| compound | space group | case | functional | remark | density of states within about 0.2 eV of the Fermi level [states/eV per atom] |
|---|---|---|---|---|---|
| VNbC2 | P-6m2 | (11-20) surface, 7.6 Å film | PBEsol | - | 0.737 |
| (101̄0) CoNi₂Al₃ surface | P3̄m1, trigonal | 10.5-Å-thick slab | r2SCAN | - | 0.631 |
| (100) MnP-type MoAs surface | Pnma, orthorhombic | 9.1-Å-thick slab | r2SCAN | - | 0.742 |
| LaYTe₆ | Amm2, orthorhombic | - | PBE+D3(BJ) | - | 0.252 |
| (110) Pt₂Pd₃ surface | Immm, orthorhombic | 9.1-Å-thick slab | LDA (VWN) | doubtful | 2.039 |
| (010) ScTaPt₂ surface | Amm2, orthorhombic | 8.7-Å-thick slab | PBEsol | - | 0.452 |
| (001) rock-salt TiC surface | - | 4.3-Å-thick slab | PBE | - | 0.205 |
| AuSn₂ | I4/mmm, tetragonal | - | WC | - | 0.344 |
| ThSi2-type BaGe₂ | I4₁/amd, tetragonal | - | PBE | - | 0.366 |
| HfNi | - | (001) film, about 10 Å thick, with Zr for the outermost Hf | PBE | - | 0.822 |
| LaIrGe3 | I4mm | (100) surface, 6.7 Å film | PBE | doubtful | 0.363 |
| (001) Ta₃Ge₄Si₂ surface | C2, monoclinic | 20.0-Å-thick slab | optB86b-vdW | - | 0.548 |